When NaLiCu₂O₂ (Immm) is calculated with PBEsol+U, the electron band mass is 0.71 m0.
We ran vdW-DF on CsKRb₂Zr₂F₁₂ (P3m1) and found that its electron band mass is 5.96 m0.
We ran GGA-PBE on ScAl₃O₆ (R3) and found that its electron band mass is 2.58 m0.
We ran r²SCAN+D4 on Cu8O2SeS (F-43m) and found that its electron band mass is 0.56 m0.